Computed values

The (110) facet of tetragonal GdPtSi in I41md, tetragonal (4.3 Å thin film) was studied in HSE06, where its net magnetic moment equals 2.50 μB per atom.
Within r²SCAN, a (10-11) slab of Mn3Sn2 (~9 Å thick, outermost Sn replaced by Si) (remark: doubtful: the result may owe much to the strain of another method's geometry) is found to have a net magnetic moment of 1.73 μB per atom.
The (100) surface of beta-RbCrCl3 in C2/m (6.0 Å film) was studied in SOGGA (remark: not the ground state), where its net magnetic moment equals 0.80 μB per atom.
The (100) facet of monoclinic Pt2Pd2Ni5 in C2/m, monoclinic (15.6 Å thin film) was studied in HISS (remark: doubtful: the cells may be in different spin or electronic states, so their differences needn't come from the stated change), where its net magnetic moment equals 0.67 μB per atom.
The (11-20) surface of Fe6Co in R-3 (10.5 Å film) was studied in PBEsol, where its net magnetic moment equals 2.39 μB per atom.
Fe13Si2 in C2/m was studied in r²SCAN, where its net magnetic moment equals 2.16 μB per atom.
orthorhombic Ru2Ir2Co in Immm, orthorhombic was studied in mBEEF, where its net magnetic moment equals 0.34 μB per atom.
Within rVV10, a sheet of CrTe2I in C2/m (2 layers) is found to have a net magnetic moment of 0.75 μB per atom.
Within HSE06, cubic VIrCoAl in F-43m, cubic is found to have a net magnetic moment of 0.50 μB per atom.
The (10-10) facet of hexagonal Mn2Ge in P63/mmc, hexagonal (7.1 Å thin film) was studied in r²SCAN, where its net magnetic moment equals 2.19 μB per atom.
The (10-11) facet of rhombohedral Ti6Co7 in R-3m, rhombohedral (8.1 Å thin film) was studied in r²SCAN (remark: doubtful), where its net magnetic moment equals 0.33 μB per atom.
orthorhombic Mn3Ru2CoAs3 in Amm2, orthorhombic was studied in PBEsol, where its net magnetic moment equals 1.22 μB per atom.